formula	method	remark	ideal work of separation [J m-2]
Ccce AuSn4(010) on F-43m ThNiSn(100)	r²SCAN+rVV10	this method failed a lab check: work of separation	1.78